DFT results

## the reaction MoCl4* + H* → MoCl3* + HCl* on Mo(110) precovered with 10.7 H per nm², 1.12 nm² cell
rev-vdW-DF2 results
remark: this method missed its lab check on clean surfaces' barriers; it may split as it lands; the barrier may be too high, as the path starts above the reactants' lowest state; only an estimate, as no saddle converged
E_TS − E_IS, with the reactants adsorbed separately as the initial state: 2.64 eV

## Langmuir–Hinshelwood step cyclo[C(C(C)(CH2))CHCHC(CH2)CHCH](a) + O(a) → cyclo[C(C(C)(CH))CHCHC(CH2)CHCH](a) + OH(a) over Ru(0001)
optB88-vdW//rev-vdW-DF2 results
remark: the same calculation in rev-vdW-DF2 missed its lab check
E_TS − E_IS, with the reactants adsorbed separately as the initial state: 1.80 eV

## reaction Rh(CH2CHCHCH2)(Cp)* + O* → Rh(cyclo[CCHCHCHCH])(CH2CHCHCH2)* + OH* on Rh(211)
r2SCAN+rVV10//rev-vdW-DF2 results
remark: the same calculation in rev-vdW-DF2 missed its lab check; DFT didn't follow the whole path; the slab's lower magnetic state isn't used
E_TS − E_IS, with the reactants adsorbed separately as the initial state: 1.67 eV

## reaction Ir(MeCp)(cod)* + O* → Ir(cyclo[C(CH2)CHCHCHCH])(cod)* + OH* on Ir(111), cod: 1,5-cyclooctadiene
RPBE//rev-vdW-DF2 results
E_TS − E_IS, with the reactants adsorbed separately as the initial state: 1.45 eV